DFT results

Task: estimate the TPSS result for Ge4SSe7 (C2).
Answer: hole mass (harmonic mean over directions) 0.521 m_e

Task: estimate the GGA-PBEsol result for hexagonal lanthanum oxysulfide (uniaxial strain ε = +2.4% along [0001]).
Answer: hole mass (harmonic mean over directions) 1.363 m_e, energy relative to the unstrained cell 4.141 meV/atom and uniaxial stress, positive in tension 2.993 GPa

Q: What does r2SCAN+D3(BJ) give for SnSSe (Cm)?
A: The hole mass (harmonic mean over directions) is 0.452 m_e.

Q: What does GGA-PBEsol give for MoS$_4$Se$_4$W$_3$ (P3m1) (-1% isotropic strain within the (0001) plane)?
A: The hole mass (harmonic mean over directions) is 0.818 m_e.